DFT results

compound & space group & case & functional & remark & defect formation energy [eV] \\
\hline
hexagonal Ge$_{3}$N$_{8}$Si$_{3}$ & No. 174 & neutral Ge vacancy, 28-atom cell, from the pure elements & GGA-PBEsol & - & 9.47 \\
WMoS2Te2 & P3m1 & neutral Mo vacancy, 24-atom cell, from the pure elements & PBE+D3(BJ) & - & 3.99 \\
cubic Co$_{3}$Fe$_{8}$Ni & No. 221 & neutral Ni on the Co site, 24-atom cell, from the pure elements & PET-OMat-S (machine-learned potential) & - & -0.10 \\
monoclinic Ge$_{3}$O$_{8}$Si & No. 3 & neutral O vacancy (site 3 of 4), 24-atom cell, from the pure elements & MACE-MPA-0+D3(BJ) (machine-learned potential) & - & 4.79 \\
monoclinic GeO$_{4}$Si & No. 4 & neutral Si vacancy, 24-atom cell, from the pure elements & GGA-PBE & - & 15.10 \\
trigonal RuSiW & No. 157 & neutral Si vacancy (9-fold site), 27-atom cell, from the pure elements & GGA-PBEsol & - & 3.15 \\
trigonal As$_{2}$SnZn & No. 156 & neutral Sn vacancy, 36-atom cell, from the pure elements & LDA & doubtful: it includes the strain energy of another functional's geometry & 3.22 \\
rhombohedral SiSn & No. 166 & neutral Si vacancy (next to 4 Sn), 32-atom cell, Si-rich & AM05 & doubtful: it includes the strain energy of another functional's geometry & 1.26 \\
B3 BeSe & - & neutral H interstitial defect, 54-atom cell, Be-rich & PET-OMat-S+D3(BJ) (machine-learned potential) & - & 2.18 \\
bcc Li & - & neutral Li interstitial, 54-atom cell, from the pure elements & PET-OMat-S (machine-learned potential) & - & 0.65 \\
monoclinic Al$_{2}$GaInN$_{4}$ & No. 8 & neutral Al vacancy (site 4 of 4), 32-atom cell, from the pure elements & r²SCAN & doubtful: it includes the strain energy of another functional's geometry & 9.16 \\
rhombohedral GaInMgO$_{4}$ & No. 160 & neutral Mg vacancy, 28-atom cell, from the pure elements & SevenNet-l3i5 (machine-learned potential) & - & 8.41 \\